Calculated properties

formula, space group, functional, remark, energy of mixing from Ru3Mo3Ni2 and Ru3Ta3Ni2 in the P4mm structure [meV/atom]
Ru6Ta5MoNi4, Fmm2, N12, doubtful: it includes the strain energy of another functional's geometry, -19.29